Si(001)-(2×1):H surface (termination intact outside the sites involved), band of the bend of H bonded to two Si (mixed with the bend of SiH bonded to two Si; the higher in wavenumber of 2 such; one mode per cell) at the reacting site after the step Cl* + H* → HCl(g) (with both atoms from the first of two neighbouring top atoms that aren't dimerised (SiH-Cl and SiH-H); each site atom also has an outer H), lateral cell size 2.4 nm²
functional: GGA-PBEsol
remark: not checked against measurements; the product may have lower forms; rough, from few k-points
infrared intensity (per cell, summed over both in-plane directions): 12 km/mol

OH-terminated α-cristobalite SiO2(101) with 4.9 single Si-OH groups per nm², band of the C-H stretch of CH bonded to two C and Hf (5 modes per cell) at the reacting site before the step O-Hf(C5H5)(NMe2)2* → O-HfH(C5H5)(NMe2)* + MeN=CH2 (earlier: HfCp(NMe2)3 binds at O-H and loses NMe2 as HNMe2), lateral cell size 1.6 nm²
functional: GGA-PBEsol
remark: not checked against measurements; rough, from few k-points
infrared intensity (per cell, summed over both in-plane directions): 21 km/mol

bare β-Si3N4(0001), band of the rock of CH3 bonded to C (mixed with the C-C stretch of CH3 bonded to C; the 3rd highest in wavenumber of 4 such; 5 modes per cell) at the reacting site after the step Hf(NEtMe)4 → Hf(NEtMe)3* + NEtMe*, 1.5 nm² cell
functional: r2SCAN+rVV10
remark: not checked against measurements; the product may have lower forms
infrared intensity (per cell, field normal to the surface): 18 km/mol

pristine Ru(0001), band of the antisymmetric C-H stretch of CH3 bonded to three Ru (one mode per cell) at the reacting site before the step Me* + H* → CH4 (earlier: CH4 dissociates at a bond to H), lateral cell size 1.0 nm²
functional: rev-vdW-DF2
remark: not checked against measurements
infrared intensity (per cell, field normal to the surface): 0.7 km/mol

hydroxylated α-Al2O3(0001), with 15.3 bridging OH per nm², band of the Al-O stretch of OH bonded to two Al (mixed with the motion of the slab's own bonds; one mode per cell) at the reacting site after the step O-H* + SiCl4 → O-SiCl3* + HCl, 1.4 nm² cell
functional: rev-vdW-DF2
remark: not checked against measurements; the product may have lower forms; less sure, as it couples to atoms that were held
infrared intensity (per cell, field normal to the surface): 24 km/mol

AlN(10-10) slab with a single H adsorbed on every top-layer N and a single NH2 on every top-layer Al, band of the N-C stretch of CH3 bonded to N (mixed with the C-C stretch of CH3 bonded to C; the 2nd highest in wavenumber of 3 such; one mode per cell) at the reacting site after the step N-H* + Hf(NEtMe)4 → N-Hf(NEtMe)3* + HNEtMe, lateral cell size 0.9 nm²
functional: r2SCAN+rVV10
remark: not checked against measurements; noisy force constants; the product may have lower forms
infrared intensity (per cell, field normal to the surface): 4.1 km/mol

Ge(100)-(2×1), with one OH and one H on each dimer, and every OH on the same side of the row, band of the bend of GeH bonded to three Ge (6 modes per cell) at the reacting site before the step O-H* + HfCl4 → O-HfCl3* + HCl, 1.3 nm² cell
functional: GGA-PBEsol
remark: not checked against measurements; rough, from few k-points
infrared intensity (per cell, summed over both in-plane directions): 3200 km/mol

hydroxylated monoclinic HfO2(-111), with 2.3 terminal OH, 2.3 bridging OH and 2.3 H2O per nm², band of the bend of OH bonded to two Hf (mixed with the wag of OH2 bonded to Hf; bend of OH bonded to Hf; the lower in wavenumber of 2 such; 5 modes per cell), 1.3 nm² cell
functional: r2SCAN+rVV10
remark: not checked against measurements
infrared intensity (per cell, field normal to the surface): 320 km/mol